1. TiSi$_{2}$ (Strukturbericht C54), (101) twin boundary, As on Si site, occupying the Si site 2.1 Å away from the GB plane, solute areal density 1/(0.80 nm²), shortest axis a, longest axis c: r2SCAN (remark: not checked against measurements) E$_{seg}$ vs. substitutional solute in bulk TiSi$_{2}$ (E$_{seg}$ < 0: segregation favored) 0.21 eV